First-principles data

| Crystal | Symmetry | Case | Theory | Remark | Result |
|---|---|---|---|---|---|
| Sr3SSe2 | Immm | - | v2-sregTM | doubtful | average electron effective mass 0.40 m0 |
| BaSrSnO4 | Cmcm | Ag substitutional on Sr, 1 out of 6 | DFT (PBEsol) | - | ΔE_sub 7.0 eV |
| Ti5Al2N3 | R-3m | Hf substitutional on Ti (site 2 of 3), 1 out of 20 | MS1 | doubtful: it includes the strain energy of another functional's geometry | ΔE_sub 0.4 eV |
| ScInS2 | - | slab model of the (11-20) surface, film thickness ~7 Å, plane indexed on the ordered lattice, Te replacing the outermost S atoms | DFT (PBEsol) | - | ionisation energy 4.7 eV |
| MgInAlO4 | Cm | Cd substituting for Al (4-fold site), 1 in 4 | HSE06 hybrid DFT | - | theoretical largest E_g near the Fermi energy 3.389 eV; theoretical E_LUMO − E_HOMO 0.177 eV; total spin magnetic moment of the cell 1 Bohr magnetons; max. atomic spin moment m_s 0.218 Bohr magnetons |
| CoPdP | P4/nmm | Ni substitutional on Co, 1 out of 8 | HSE06 hybrid DFT | - | ΔE_sub 0.0 eV |
| Y4Zn4AlPb | P4/m | - | r2SCAN meta-GGA | doubtful | mean density of states in a window of roughly ±0.4 eV centred on E_F 0.590 states/eV per atom |
| CoNiPt2 | P4/mmm | - | PET-OMat-S (machine-learned potential) | - | atomic volume 13 Å³ per atom |